Computed values

Task: estimate the PBEsol+SOC result for an In atom occupying a Ge lattice site (9-fold site) in hexagonal Pd₆BaGe₄ in P6̄m2 (substitution level 1/12).
Answer: electronic DOS in a window of about ±0.4 eV centered on the Fermi energy 0.427 states/eV per atom

Q: What does HSE06 give for cubic Ni₂Yb in Fd3̄m?
A: The electronic DOS in a window of about ±0.4 eV centered on the Fermi energy is 0.471 states/eV per atom.

Q: What does optB88-vdW give for S substituting for N (next to 2 Fe) in Ca2FeN2 in C2/m (1 in 12) (remark: not the ground state; doubtful: the result may owe much to the strain of another method's geometry)?
A: The electronic DOS in a window of about ±0.4 eV centered on the Fermi energy is 0.431 states/eV per atom, the electron spin polarization in an energy window around E_F is -12.81 % and the largest on-site spin moment is 1.762 Bohr magnetons.

Q: What does BEEF-vdW give for NbAu2 in Cmmm?
A: The electronic DOS in a window of about ±0.4 eV centered on the Fermi energy is 0.417 states/eV per atom.

Q: What does r2SCAN give for a Bi atom occupying a Pd lattice site (9-fold site) in orthorhombic Pd₃S in Cmcm (substitution level 1/24)?
A: The electronic DOS in a window of about ±0.4 eV centered on the Fermi energy is 0.508 states/eV per atom.

Task: estimate the PBEsol result for a Pb atom occupying a Pt lattice site (next to 4 Mn, 6 Ni and 2 Pt) in orthorhombic Ni₄Pt₂FeMn in Pmm2 (substitution level 1/8).
Answer: electronic DOS in a window of about ±0.4 eV centered on the Fermi energy 0.753 states/eV per atom, electron spin polarization in an energy window around E_F -24.66 % and largest on-site spin moment 3.507 Bohr magnetons

Task: estimate the r2SCAN+SOC result for a neutral Zn vacancy (4-fold site) in tetragonal AlZn₃Pt₄Sr₂ in P4̄m2 (40 atoms per supercell).
Answer: electronic DOS in a window of about ±0.4 eV centered on the Fermi energy 0.318 states/eV per atom

Task: estimate the HSE03 result for a neutral C vacancy (site 2 of 2) in orthorhombic Ge₃C₂ in Imm2 (30 atoms per supercell).
Answer: electronic DOS in a window of about ±0.4 eV centered on the Fermi energy 0.116 states/eV per atom